Simulation summary

In the lab, YCrO3 (Pnma) shows a bulk modulus of 208 GPa (GdFeO3-type perovskite, isothermal, from high-pressure compression). r²SCAN+rVV10 predicts that YCrO3 (space group Pnma) has a bulk modulus B of 213 GPa.
r²SCAN gives Ti₃VC₄ (space group R3̄m) a bulk modulus B of 278 GPa.
r²SCAN predicts that Pr₄CuS₃ (space group I4/mmm) has a bulk modulus B of 79 GPa.
r²SCAN gives Mn2FeGe3 (space group Cmmm) a bulk modulus B of 128 GPa.
r²SCAN+U+rVV10 gives BaY₂NiO₅ (space group Immm) a bulk modulus B of 148 GPa.
r²SCAN+rVV10 predicts that InCrO₃ (space group Pnma) has a bulk modulus B of 220 GPa.
r²SCAN predicts that AlS (space group P6₃/mmc) has a bulk modulus B of 25 GPa.
r²SCAN predicts that Pt₃Cd₂Ge (space group R3̄m) has a bulk modulus B of 163 GPa.
r²SCAN predicts that Ca₄CrN₄ (space group Pnma) has a bulk modulus B of 69 GPa.
r²SCAN gives TcCo2Ga8 (space group Cmmm) a bulk modulus B of 111 GPa.
r²SCAN predicts that CsGdZnTe3 (space group Cmcm) has a bulk modulus B of 20 GPa.
r²SCAN+rVV10 predicts that GaGeSe3 (space group P-31m) has a bulk modulus B of 35 GPa.
r²SCAN gives Y₇Zr₈TaN₁₆ (space group P1̄) a bulk modulus B of 222 GPa.
r²SCAN+rVV10 predicts that InGa3Se4 (space group P63mc) has a bulk modulus B of 31 GPa.
r²SCAN+rVV10 predicts that KBaPS4 (space group Pnma) has a bulk modulus B of 21 GPa.
r²SCAN predicts that Dy3Ni3Cu (space group Cmcm) has a bulk modulus B of 96 GPa.